N on S's site beside N on S's site in the same plane in free-standing monolayer 2H-MoS2; r2SCAN+rVV10 (remark: a lower bound, as the guest's own compounds aren't counted; not checked against measurements); formation energy when neutral (Mo-rich, with N from N2 gas): 0.81 eV; formation energy when neutral (S-rich, with N from N2 gas): 3.58 eV